Computed values

According to r²SCAN, KAu5Ga8 (P-3m1) has a net moment of 0.00 μB per atom. At the r²SCAN level, Cs3Ge (P1) shows a net moment of 0.00 μB per atom.